DFT results

| Formula | Symmetry | System | Theory | Remark | Result |
|---|---|---|---|---|---|
| amorphous ternary oxide containing indium and zinc in a mole ratio of 2 to 1 | - | In atom (bonded to 6 O; 3.75 Å from the defect) at an O vacancy holding one H (charge +1; as H on metal; the missing O was bonded to 2 In and 2 Zn; nearest metals In at 2.1 Å, Zn at 2.2 Å, Zn at 2.6 Å, In at 2.6 Å and Zn at 3.3 Å) | r²SCAN | such values missed their lab check, which had only other elements; a learned potential made the glass | quadrupole coupling constant C_Q of ¹¹⁵In -230 MHz; electric field gradient asymmetry parameter 0.41 |
| Ga vacancy with added H near the interface of amorphous Al2O3 on amorphous InGa3Zn2O8 | - | 2.2 Å deep in a-InGa3Zn2O8, measured from interface 1 | r²SCAN | one site in one model; shallow levels aren't counted; the defect moves or rebonds away from this site; includes a wider rearrangement of the stack | stable charge state q at E_F = E_V (amorphous InGa3Zn2O8) 2 e; defect charge state with the Fermi level at the conduction band edge of amorphous InGa3Zn2O8 -2 e |
| zirconium nitride | Fm-3m | copper diffusing interstitially | optB86b-vdW on r²SCAN geometries | not checked against measurements | barrier to long-range 3D migration 0.81 eV; solution energy at the highest saddle point, relative to bulk Cu 8.02 eV; E_int − E_min, with E_int for the true interstitial and E_min for the lowest-energy form, on a host site 0.00 eV; direct interstitial hopping barrier (no intermediate substitutional configuration) 0.81 eV |
| R3m InGaZnO4 with H substituted for 1.56% of the O atoms (7.7×10²⁰ cm⁻³) | - | crystal with Ga and Zn in separate layers, periodic array of neutral dopants, site beside 1 Ga and 3 Zn, at the undoped r2SCAN lattice, no spin-orbit coupling | TASK on r²SCAN geometries | not checked against measurements | ΔE_V on doping (host-core aligned) -0.057 eV; spectral weight P_Km(k) of the valence band edge state 86 %; projection of the VBM state onto H 0.0 %; energy shift of the bottom of the conduction band on doping, with the cores of the host atoms lined up 0.046 eV; conduction-band-edge spectral weight after doping 96 %; H contribution to the conduction band minimum 1.0 % |
| Cu substituting for Ni at the Σ3 (112)[1-10] symmetric tilt grain boundary in CsCl-type NiAl | - | substituting for Ni 1.3 Å from the boundary plane, one solute atom per 0.80 nm² | r²SCAN | not checked against measurements | energy change on moving the solute from a substitutional site in bulk NiAl to the segregation site -0.15 eV |
| rock salt AlN with Si on 12.5% of the cation sites and compensating vacancies on 4.17% of the cation sites | - | stress-free, one quasi-random Al40Si6N48 cell | r²SCAN+rVV10 | not checked against measurements | unit-cell dimension a 4.013 Å |
| scandium–bromine neutral-atom pair in isolation | - | energies in the center-of-mass system, collision at zero impact parameter, lowest state found | scalar-relativistic Hartree-Fock | not checked against measurements | minimum approach distance at an energy of 1 eV 1.907 Å; minimum approach distance at an energy of 3 eV 1.816 Å; minimum approach distance at an energy of 10 eV 1.628 Å; minimum approach distance at an energy of 30 eV 1.379 Å; minimum approach distance at an energy of 100 eV 1.063 Å; minimum approach distance at an energy of 300 eV 0.799 Å |
| zinc-blende BP | F-43m | Sb on B's site, charge +1, 1 unpaired electron, no free-carrier scattering, 1e20 defects/cm³ | PBEsol (partly with r²SCAN force constants) + T-matrix and Boltzmann transport | the same calculation in r2SCAN missed its lab check on dopants that give free carriers; leaves out scattering by the defect's spin or reorientation; from a small supercell, whose images affect the defect strongly | κ_lat at 300 K with the defects modeled as pure mass disorder 138 W/(m K); κ_lat at 300 K with the defect modeled as a pure force-constant perturbation 194 W/(m K) |
| the reaction H2O* → OH* + H* on Ru(10-11) | - | - | rev-vdW-DF2 | not checked against measurements | reaction energy with each species adsorbed separately -0.82 eV |
| adsorbed Ti(CH3)Cl3 + adsorbed H → adsorbed TiCl3 + adsorbed CH4 on Si-terminated C54-TiSi2(111) | - | - | RPBE//rev-vdW-DF2 | this method puts whole depositions too far uphill | reaction energy with each species adsorbed separately -0.81 eV |
| rhombohedral yttrium oxyfluoride | - | arsenic on the yttrium site | DD-RSH-CAM | the host's gap may be too wide | (+2/0) defect level above the top of the valence band 4.07 eV; (+2/0) defect level below the bottom of the conduction band 4.45 eV; (0/-2) defect level above the top of the valence band 6.13 eV; (0/-2) defect level below the bottom of the conduction band 2.40 eV |
| bare Pt(111) | - | one impact of a neutral 4 eV Xe atom, incident at 45° from the normal, on a line that passes 0.97 Å from Pt at the top and 1.34 Å from Pt at the top, slab at 0 K, depths below the host's highest atom, negative above it | r²SCAN molecular dynamics | one trajectory, not a mean | projectile depth after 1.3 fs -4.28 Å; projectile depth after 27.2 fs -3.83 Å; projectile depth after 53.6 fs -3.36 Å; projectile depth after 80.1 fs -2.90 Å; projectile depth after 107.2 fs -2.45 Å; projectile depth after 136.8 fs -2.09 Å |